Simulation summary

- AgHg2AlS4 (space group I-42m): PET-MAD-S 1.6 (machine-learned potential) arithmetic mean of the Voigt and Reuss shear moduli 16.84 GPa, E_Hill 46.14 GPa, elastic constant C11 76.70 GPa, elastic constant C12 53.91 GPa, elastic constant C13 52.03 GPa, elastic constant C33 65.12 GPa
- Zr2Ni2AlSb (space group I-42d): TASK theoretical min. direct gap 0.892 eV
- KAuH2 (space group R-3m): r2SCAN average volume per atom 21.5 Å³ per atom
- CdSn4SeTe4 (space group I4mm): PBEsol (remark: without LO-TO splitting) highest phonon wavenumber at q = 0 (without LO–TO splitting) 131 cm⁻¹
- Cu10InSn (space group C2/m): r2SCAN+SOC formation energy 0.03 eV/atom
- Sr2CdBi2 (space group Cmc2_1): DD-r2SCANH+SOC theoretical energy band gap 0.18 eV
- BaSiO3 (barium metasilicate) (space group R-3m), uniaxially strained by -3% along [1-100]: AM05 average volume per atom 11.6 Å³ per atom
- orthorhombic AgCNS (space group Pnnm): PBEsol lowest optical-branch frequency at the BZ center (negative for an imaginary mode) 18.13 cm⁻¹, orientationally averaged electronic relative permittivity ε_r,∞ 4.105, isotropically averaged refractive index n(λ → ∞) 2.026
- Co2CuSi2 (space group P4/mbm): SCAN+rVV10 (remark: doubtful: it includes the strain energy of another functional's geometry) formation energy -0.37 eV/atom
- VTiSn2C4 (space group P3m1): r2SCAN electronic DOS in a window of about ±0.2 eV centered on the Fermi energy 0.330 states/eV per atom
- AcGaF6 (space group R-3m), P = 12 GPa: HSE06 theoretical min. direct gap 9.202 eV
- HfTi2 (space group P-6m2): LDA theoretical energy band gap 0.00 eV
- Eu4Sb2O (space group I4/mmm): PBEsol net magnetic moment μ 4.00 μB/atom
- Y2AuO2 (space group I4/mmm): r2SCAN lattice parameter a 3.867 Å, lattice parameter c 11.89 Å, ρ 7.596 g/cm^3, avg. NN distance r_NN 2.442 Å
- ZrCoAs (space group F-43m), under biaxial strain of +1.2% in the (001) plane: r2SCAN-L average volume per atom 16.7 Å³ per atom
- Ba2CdTe2F2 (space group P-4m2): HLE17 theoretical min. direct gap 2.343 eV